Calculated properties

Compound; Functional; Remark; Reaction threshold energy from thermochemistry at 0 K [eV]
gas-phase dissociative electron attachment e⁻ + InMe(OH)2 → InMe(OH)⁻ + OH; r2SCAN-D4//ωB97X-D3(BJ); not checked against measurements; 2.03
AsOCl2⁺ formation from gas-phase AsOCl3 (e⁻ + AsOCl3 → AsOCl2⁺ + Cl + 2e⁻); B2GP-PLYP-D3(BJ)//ωB97X-D3(BJ); not checked against measurements; 12.31
gas-phase ion-pair formation e⁻ + MoCp2Me2 → MoCp2Me⁺ + CH3⁻ + e⁻; ωB97M-V//ωB97X-D3(BJ); "not checked against measurements; a ground state's spin is unsure"; 7.61
electron-induced dipolar dissociation of gaseous COI2 into O⁻ and CI2⁺; r2SCAN-D4//ωB97X-D3(BJ); not checked against measurements; 13.93
reaction MoHCl3(g) + e⁻ → MoHCl2⁻(g) + Cl(g); ωB97M-V//ωB97X-D3(BJ); not checked against measurements; 1.36
electron-induced dipolar dissociation of gaseous YI2 into I⁻ and YI⁺; ωB97M-V//ωB97X-D3(BJ); not checked against measurements; 6.98
dissociative electron ionisation of an isolated Hf(SiH3)Cl3 molecule into HfCl3⁺, neutral SiH3 and 2 outgoing electrons; PBE0-D3(BJ)//ωB97X-D3(BJ); not checked against measurements; 10.36
gas-phase dissociative attachment (e + Co(O2CH)2 → O2CH⁻ + Co(O2CH)); B2GP-PLYP-D3(BJ)//ωB97X-D3(BJ); "not checked against measurements; spin-contaminated; an electronic state is unsure"; 1.76
gas-phase dissociative electron attachment e⁻ + Sn(nBu)Cl3 → SnCl3⁻ + nBu; PBE0-D3(BJ)//ωB97X-D3(BJ); not checked against measurements; -1.25
gas-phase ion-pair formation e⁻ + AlMe2(vinyl) → AlMe2⁺ + C2H3⁻ + e⁻; ωB97M-V//ωB97X-D3(BJ); not checked against measurements; 9.31
gas-phase dissociative attachment (e + ZrCl2(NH2) → NH2⁻ + ZrCl2); PBE0-D3(BJ)//ωB97X-D3(BJ); not checked against measurements; 3.91
AsH3⁺ + Ga + 2e⁻ fragmentation channel of gas-phase Ga(AsH3) under electron ionization; B2GP-PLYP-D3(BJ)//ωB97X-D3(BJ); not checked against measurements; 9.86